When a neutral molybdenum-on-vanadium antisite (site 1 of 2) in MoReV2S8 (#25) (supercell size: 24 atoms, reference: pure elements) is calculated with PET-OMat-S (machine-learned potential) (remark: doubtful: it includes the strain energy of another functional's geometry), the defect formation enthalpy ΔH_f is -0.04 eV.